formula	symmetry	functional	formation energy [eV per atom]
Pb4Zn2N2AsP	Pm	hybrid DFT (HSE06)	0.2